Computed values

With r2SCAN+U, we obtain for monoclinic Co5Li3O10 (C2/m) a V/N of 9.0 Å³ per atom.